compound  case  theory  remark  result
aqueous conversion of [MnF2(H2O)4] (octahedral, sextet) to [MnF2(H2O)2] (tetrahedral, sextet)  balanced by liquid water  ωB97M-V/SMD//B3LYP-D4 with no outer waters  not checked against measurements  standard ΔG at 25 °C 4.8 kJ mol⁻¹
gaseous ZrC10H30N6Si in the saturated vapor over solid Zr2(C6H18N4Si)2(NMe2)4 (C6H18N4Si has SMILES CN(C)[Si]([N-2])(N(C)C)N(C)C)  molecular crystal, space group C2/c, 2 formula units per primitive cell  r2SCAN+rVV10//rev-vdW-DF2  the same calculation in rev-vdW-DF2 missed its lab check on differences between like compounds; melting and decomposition are ignored  mol. frac. at temp. where VP is 1 Torr 1.1e-12